Calculated properties

Formula, Case, Functional, Remark, Result
non-crystalline In–Ga–Zn oxide with [In]:[Ga]:[Zn] = 10:1:1, "In atom (bonded to 6 O; 2.60 Å from the defect) at an O vacancy holding two H (charge +2; as one H on metal and a hydroxyl; the missing O was bonded to 2 In and 1 Ga; nearest metals Ga at 1.8 Å, In at 2.0 Å, In at 2.3 Å, In at 3.2 Å and In at 3.5 Å)", HSE06 on r²SCAN geometries, "such values missed their lab check, which had only other elements; a learned potential made the glass", ¹¹⁵In quadrupolar coupling constant C_Q -120 MHz
non-crystalline InGaZnO4, "In atom (with a share of the trapped electrons; neighbours O at 2.15, 2.15, 2.22, 2.23 and 2.50 Å; nearest metal In at 2.98 Å; 2.0 Å from the defect) at an O vacancy with one H 4.1 Å away (charge -1; as H on metal; the missing O was bonded to 2 Ga and 1 Zn; the metals nearest to the vacant site are In at 2.0 Å, In at 2.1 Å, In at 2.4 Å, Ga at 2.8 Å and Ga at 3.5 Å)", LAK on r²SCAN geometries, "such values missed their lab check, which had only other elements; a learned potential made the glass; it may ionize in a larger cell; metals trap two of the electrons, and in HSE06 such forms are almost never as stable as charge +1", ¹¹⁵In quadrupolar coupling constant C_Q 160 MHz; EFG asymmetry parameter η 0.72
amorphous indium zinc oxide with an atomic In:Zn ratio of 5:1, "In atom (bonded to 5 O; 2.81 Å from the defect) at interstitial H (charge -1; as H on metal; nearest metals In at 1.8 Å, Zn at 1.9 Å, In at 2.8 Å, Zn at 2.9 Å and In at 2.9 Å)", r2SCAN, "such values missed their lab check, which had only other elements; a learned potential made the glass; usually not the lowest form at this charge", ¹¹⁵In quadrupolar coupling constant C_Q 103 MHz; EFG asymmetry parameter η 0.35
amorphous indium gallium oxide with an atomic In:Ga ratio of 2:1, "In atom (bonded to 6 O; 3.48 Å from the defect) at an O vacancy holding one H (charge -1; as H on metal; the missing O was bonded to 2 In and 2 Ga; nearest metals In at 1.9 Å, Ga at 1.9 Å, Ga at 2.1 Å, In at 2.6 Å and Ga at 3.5 Å)", r2SCAN, "such values missed their lab check, which had only other elements; a learned potential made the glass; metals trap two of the electrons, and in HSE06 such forms are almost never as stable as charge +1", ¹¹⁵In quadrupolar coupling constant C_Q -250 MHz; EFG asymmetry parameter η 0.65
amorphous In-Ga-Zn oxide (In:Ga:Zn = 5:1:3), "In atom (bonded to 5 O and 1 H; to 6 O without the defect; 1.99 Å from the defect) at an O vacancy holding two H (charge 0; as two H on metals; the missing O was bonded to 2 In, 1 Ga and 1 Zn; nearest metals Zn at 2.1 Å, Ga at 2.1 Å, In at 2.2 Å, In at 2.3 Å and In at 3.4 Å)", r2SCAN, "such values missed their lab check, which had only other elements; a learned potential made the glass; the sign means little, as η is near 1", ¹¹⁵In quadrupolar coupling constant C_Q 153 MHz; EFG asymmetry parameter η 0.93
non-crystalline In–Ga–Zn oxide with [In]:[Ga]:[Zn] = 1:3:2, "In atom (bonded to 5 O at 2.08 to 2.22 Å), quenched sample no. 6, free of defects", r2SCAN, "such values missed their lab check, which had only other elements; a learned potential made the glass", ¹¹⁵In quadrupolar coupling constant C_Q -192 MHz; EFG asymmetry parameter η 0.50
non-crystalline In–Ga–Zn oxide with [In]:[Ga]:[Zn] = 3:2:1, "In atom (bonded to 6 O at 2.10 to 2.24 Å), quenched sample no. 4, free of defects", HSE06 on r²SCAN geometries, "such values missed their lab check, which had only other elements; a learned potential made the glass", ¹¹⁵In quadrupolar coupling constant C_Q 179 MHz
non-crystalline In–Ga–Zn oxide with [In]:[Ga]:[Zn] = 4:1:1, "In atom (bonded to 5 O; 3.21 Å from the defect) at an O vacancy holding one H (charge -1; as H on metal; the missing O was bonded to 1 In and 2 Ga; nearest metals Ga at 1.6 Å, In at 1.7 Å, Ga at 2.1 Å, In at 3.5 Å and In at 3.6 Å)", r2SCAN, "such values missed their lab check, which had only other elements; a learned potential made the glass; it may ionize in a larger cell; metals trap two of the electrons, and in HSE06 such forms are almost never as stable as charge +1; the sign means little, as η is near 1", ¹¹⁵In quadrupolar coupling constant C_Q 116 MHz; EFG asymmetry parameter η 0.97
amorphous indium zinc oxide with an atomic In:Zn ratio of 2:1, "In atom (bonded to 5 O at 2.08 to 2.33 Å), quenched sample no. 4, free of defects", r2SCAN, "such values missed their lab check, which had only other elements; a learned potential made the glass; the sign means little, as η is near 1", ¹¹⁵In quadrupolar coupling constant C_Q 146 MHz; EFG asymmetry parameter η 0.95
amorphous indium gallium oxide with an atomic In:Ga ratio of 3:1, "In atom (bonded to 5 O; to 6 O without the defect; 2.55 Å from the defect) at an O vacancy holding one H (charge +1; as H on metal; the missing O was bonded to 2 In and 2 Ga; nearest metals Ga at 1.9 Å, In at 2.3 Å, Ga at 2.4 Å, In at 2.5 Å and Ga at 3.4 Å)", LAK on r²SCAN geometries, "such values missed their lab check, which had only other elements; a learned potential made the glass; the structure isn't a minimum in HSE06; includes a lasting rearrangement of the glass", ¹¹⁵In quadrupolar coupling constant C_Q -240 MHz
non-crystalline In–Ga–Zn oxide with [In]:[Ga]:[Zn] = 3:1:1, "In atom (bonded to 5 O; to 6 O without the defect; 2.62 Å from the defect) at an O vacancy holding one H (charge +1; as H on metal; the missing O was bonded to 4 In; nearest metals In at 2.1 Å, In at 2.2 Å, In at 2.6 Å, In at 2.6 Å and In at 3.7 Å)", LAK on r²SCAN geometries, "such values missed their lab check, which had only other elements; a learned potential made the glass", ¹¹⁵In quadrupolar coupling constant C_Q -197 MHz
amorphous indium zinc oxide with an atomic In:Zn ratio of 1:2, "In atom (bonded to 5 O and 1 H; to 5 O without the defect; 2.24 Å from the defect) at interstitial H (charge -1; as H on metal; nearest metals In at 1.9 Å, Zn at 2.0 Å, In at 2.2 Å, In at 3.2 Å and In at 3.2 Å)", LAK on r²SCAN geometries, "such values missed their lab check, which had only other elements; a learned potential made the glass; usually not the lowest form at this charge", ¹¹⁵In quadrupolar coupling constant C_Q -230 MHz
amorphous indium gallium oxide with an atomic In:Ga ratio of 1:5, "In atom (bonded to 6 O; 2.81 Å from the defect) at interstitial H (charge -1; as H on metal; nearest metals Ga at 1.7 Å, In at 1.8 Å, Ga at 2.3 Å, In at 2.8 Å and Ga at 3.6 Å)", r2SCAN, "such values missed their lab check, which had only other elements; a learned potential made the glass; usually not the lowest form at this charge", ¹¹⁵In quadrupolar coupling constant C_Q 238 MHz; EFG asymmetry parameter η 0.46
non-crystalline In–Ga–Zn oxide with [In]:[Ga]:[Zn] = 1:4:1, "In atom (with a share of the trapped electrons; neighbours O at 2.16, 2.21 and 2.30 Å; nearest metal Ga at 2.99 Å; 3.71 Å from the defect) at interstitial H (charge -1; as a hydroxyl; nearest metals Ga at 2.4 Å, Ga at 2.7 Å, In at 2.8 Å, In at 3.0 Å and Ga at 3.1 Å)", r2SCAN, "such values missed their lab check, which had only other elements; a learned potential made the glass; metals trap two of the electrons, and in HSE06 such forms are almost never as stable as charge +1", ¹¹⁵In quadrupolar coupling constant C_Q -364 MHz; EFG asymmetry parameter η 0.66
non-crystalline In–Ga–Zn oxide with [In]:[Ga]:[Zn] = 2:1:3, "In atom (bonded to 5 O at 2.09 to 2.17 Å), quenched sample no. 7, free of defects", HSE06 on r²SCAN geometries, "such values missed their lab check, which had only other elements; a learned potential made the glass", ¹¹⁵In quadrupolar coupling constant C_Q 267 MHz
amorphous In-Ga-Zn oxide (In:Ga:Zn = 5:1:6), "In atom (neighbours O at 2.00, 2.04, 2.06 and 2.18 Å; nearest metal In at 3.30 Å; 2.56 Å from the defect) at interstitial H (charge +1; as a hydroxyl; nearest metals Zn at 2.4 Å, Zn at 2.4 Å, In at 2.6 Å, Ga at 2.7 Å and In at 2.9 Å)", r2SCAN, "such values missed their lab check, which had only other elements; a learned potential made the glass", ¹¹⁵In quadrupolar coupling constant C_Q 340 MHz; EFG asymmetry parameter η 0.68
amorphous indium gallium oxide with an atomic In:Ga ratio of 1:2, "In atom (bonded to 5 O and 1 H; to 5 O without the defect; 2.38 Å from the defect) at interstitial H (charge -1; as H on metal; nearest metals Ga at 1.8 Å, In at 2.1 Å, In at 2.4 Å, In at 3.3 Å and Ga at 3.5 Å)", HSE06 on r²SCAN geometries, "such values missed their lab check, which had only other elements; a learned potential made the glass; usually not the lowest form at this charge; includes a lasting rearrangement of the glass", ¹¹⁵In quadrupolar coupling constant C_Q -245 MHz
amorphous In-Ga-Zn oxide (In:Ga:Zn = 1:1:2), "In atom (with a share of the trapped electrons; neighbours O at 2.15, 2.24, 2.32 and 2.33 Å; nearest metal Zn at 2.67 Å; 1.89 Å from the defect) at an O vacancy with one H 3.7 Å away (charge -1; as H on metal; the missing O was bonded to 2 Ga and 1 Zn; the metals nearest to the vacant site are Zn at 1.4 Å, In at 1.9 Å, Zn at 2.3 Å, Ga at 3.0 Å and Zn at 3.3 Å)", LAK on r²SCAN geometries, "such values missed their lab check, which had only other elements; a learned potential made the glass; metals trap two of the electrons, and in HSE06 such forms are almost never as stable as charge +1", ¹¹⁵In quadrupolar coupling constant C_Q -425 MHz; EFG asymmetry parameter η 0.38
amorphous In2O3, "In atom (bonded to 5 O at 2.10 to 2.21 Å), defect-free, quenched sample 7", r2SCAN, "such values missed their lab check, which had only other elements; a learned potential made the glass", ¹¹⁵In quadrupolar coupling constant C_Q -151 MHz; EFG asymmetry parameter η 0.20
non-crystalline In–Ga–Zn oxide with [In]:[Ga]:[Zn] = 2:3:1, "In atom (neighbours O at 2.01, 2.07, 2.07, 2.24 and 2.44 Å; nearest metal Ga at 3.05 Å; 2.74 Å from the defect) at interstitial H (charge +1; as a hydroxyl; nearest metals Zn at 2.5 Å, Ga at 2.6 Å, In at 2.6 Å, In at 2.7 Å and In at 2.7 Å)", HSE06 on r²SCAN geometries, "such values missed their lab check, which had only other elements; a learned potential made the glass", ¹¹⁵In quadrupolar coupling constant C_Q 339 MHz; EFG asymmetry parameter η 0.51